[DFT (PBEsol)] Mg2O7Ta2 (space group C2/m): hole effective mass (harmonic mean over directions) = 1.604 m_e, Hill-averaged shear modulus GH = 32.37 GPa, Young's modulus (Voigt–Reuss–Hill average) = 88.25 GPa, polycrystalline Poisson's ratio ν (Hill average) = 0.363, longitudinal wave speed cL in a polycrystal = 5.085 km/s
[rVV10] ordered ScClI1.5Br0.5 (space group P1): hole effective mass (harmonic mean over directions) = 0.898 m_e, Hill-averaged shear modulus GH = 6.51 GPa, Young's modulus (Voigt–Reuss–Hill average) = 16.96 GPa, frequency of the highest optical mode at Γ in the computed cell = 295.6 1/cm, mixing energy relative to ScClI2 and ScClBr2 in the C2/m structure = 2.557 meV/atom, polycrystalline Poisson's ratio ν (Hill average) = 0.302
[DFT (r2SCAN)] Br6CsMgSb (space group P312) (remark: doubtful): hole effective mass (harmonic mean over directions) = 7.511 m_e
[HISS] LiNaO4Pd3 (space group Imm2): hole effective mass (harmonic mean over directions) = 0.672 m_e, frequency of the highest optical mode at Γ in the computed cell = 676.5 1/cm
[mTASK] HfNb3O6 (space group R-3): hole effective mass (harmonic mean over directions) = 2.904 m_e
[DFT (PBEsol)] IrNaSe2 (space group P-3m1): hole effective mass (harmonic mean over directions) = 0.913 m_e, Hill-averaged shear modulus GH = 33.59 GPa, Young's modulus (Voigt–Reuss–Hill average) = 85.68 GPa, C11 = 146.2 GPa, C12 = 50.62 GPa
[DFT (LDA)] Cu2I4Zn (space group P-42m): hole effective mass (harmonic mean over directions) = 0.487 m_e, Hill-averaged shear modulus GH = 15.62 GPa, Young's modulus (Voigt–Reuss–Hill average) = 40.62 GPa, C11 = 47.16 GPa, C12 = 26.85 GPa
[DFT (LDA)] CdInPSe (space group R3m): hole effective mass (harmonic mean over directions) = 0.104 m_e, Hill-averaged shear modulus GH = 24.47 GPa, Young's modulus (Voigt–Reuss–Hill average) = 65.23 GPa, C11 = 103.2 GPa, C12 = 47.04 GPa
[DFT (r2SCAN)] Ca2AlGaO5 (space group Cm) (remark: doubtful): hole effective mass (harmonic mean over directions) = 1.327 m_e
[BEEF-vdW] ordered LiMg0.5Zn0.5Sb (space group P-4m2): hole effective mass (harmonic mean over directions) = 0.161 m_e
[SCAN+rVV10] potassium iododichloride (space group P63/mmc): hole effective mass (harmonic mean over directions) = 1.714 m_e
[DFT (PBEsol)] Rb4LiI5 (space group R-3m): hole effective mass (harmonic mean over directions) = 4.735 m_e
[DFT (PBEsol)] ordered NaIn0.5Ga0.5Se2 (space group I-4): hole effective mass (harmonic mean over directions) = 0.468 m_e, Hill-averaged shear modulus GH = 7.78 GPa, Young's modulus (Voigt–Reuss–Hill average) = 21.24 GPa, frequency of the highest optical mode at Γ in the computed cell = 248.4 1/cm, mixing energy relative to NaGaSe2 and NaInSe2 in the I-42d structure = 1.566 meV/atom, polycrystalline Poisson's ratio ν (Hill average) = 0.365
[HLE17] CaGeO5Zr (space group C2/c) (remark: doubtful): hole effective mass (harmonic mean over directions) = 3.456 m_e
[DFT (LDA)] F4In2Pb (space group I4/mmm): hole effective mass (harmonic mean over directions) = 1.766 m_e, Hill-averaged shear modulus GH = 18.68 GPa, Young's modulus (Voigt–Reuss–Hill average) = 48.60 GPa, C11 = 63.52 GPa, C12 = 41.42 GPa
[r2SCAN+rVV10] H6IrKPb (space group F-43m) (remark: doubtful): hole effective mass (harmonic mean over directions) = 2.728 m_e